Q: What does PBE0 give for GeO₄Sn (Cmmm)?
A: The calculated band-gap energy is 3.19 eV.

Task: estimate the revTPSS result for stishovite (SiO2) (P42/mnm) (remark: doubtful: it includes the strain energy of another functional's geometry).
Answer: formation enthalpy -2.75 eV atom⁻¹
When it is measured, the formation enthalpy is -874.4 kJ/mol (stishovite, 298 K).

Task: estimate the r2SCAN+rVV10 result for ScAl2BN4 (Cm) (on the lattice of GaAl2BN4) (remark: doubtful).
Answer: electron effective mass m* 1.25 m0

Task: estimate the vdW-DF result for Ga₂SSe (P3̄m1) (remark: doubtful: it includes the strain energy of another functional's geometry).
Answer: formation enthalpy -0.65 eV atom⁻¹